First-principles data

Formula, Symmetry, System, Functional, Remark, Quadrupole interaction constant eQV_zz/h for zirconium-91 [MHz]
monoclinic ZrO2, P21/c, "interstitial F next to interstitial H, charge -1, spin 1/2, about C1 symmetry, nucleus: Zr with 7 O at 2.05 to 2.28 Å, 5.74 Å from the atom with the most spin", PBEsol on HSE06 geometries, not checked against measurements; this charge is never the stable one, -22.4